Calculated properties

## sinoite (Si$_2$N$_2$O), silicon–nitrogen divacancy, ground-state structure at each charge state q
DFT-r2SCAN results
remark: the supercell may bias an open shell's anisotropy; not checked against measurements
lowest eigenvalue of the elastic dipole tensor in charge state +1, with the Fermi level at the VBM (positive for lattice expansion): -42.9 eV
elastic dipole tensor, middle principal component, q = +1, E$_F$ at VBM, positive if the defect expands the lattice: -6.0 eV
P$_{max}$(q = +1, E$_F$ = E$_{VBM}$), largest eigenvalue of the elastic dipole tensor (positive = expansion): 3.6 eV

## 4H-SiC, Si-site vacancy neighboring a Te substitutional on Si, ground-state configuration along the migration path
DFT-r2SCAN results
remark: a rival form or path lies close; the supercell may bias an open shell's anisotropy; not checked against measurements
lowest eigenvalue of the elastic dipole tensor in charge state +1, with the Fermi level at the VBM (positive for lattice expansion): -16.3 eV
elastic dipole tensor, middle principal component, q = +1, E$_F$ at VBM, positive if the defect expands the lattice: 2.1 eV
P$_{max}$(q = +1, E$_F$ = E$_{VBM}$), largest eigenvalue of the elastic dipole tensor (positive = expansion): 12.9 eV